Simulation summary

According to r2SCAN+rVV10, CH4 adsorbed on amorphous SiO2 with 4.1 Si-CH3 per nm² (coverage 0.69 per nm², intact) (remark: one small patch, and a learned potential made the glass) has a surface preparation energy (distortion to the adsorption geometry) of 0.00 eV, a ΔE_def of the adsorbate of 0.00 eV, an interaction energy between the distorted adsorbate and distorted surface of -0.20 eV, a change in nonlocal dispersion energy on adsorption of -0.13 eV, a ΔZPE of adsorption of 0.02 eV and a highest harmonic vibrational frequency of the adsorbate of 3145 cm⁻¹. According to r2SCAN+rVV10, NH3 adsorbate on a bare α-Al2O3(1-102) slab (not dissociated, surface concentration 0.82E14 cm-2) has a surface preparation energy (distortion to the adsorption geometry) of 0.31 eV, a ΔE_def of the adsorbate of 0.02 eV, an interaction energy between the distorted adsorbate and distorted surface of -2.09 eV, a change in nonlocal dispersion energy on adsorption of -0.15 eV, a ΔZPE of adsorption of 0.14 eV and a highest harmonic vibrational frequency of the adsorbate of 3576 cm⁻¹.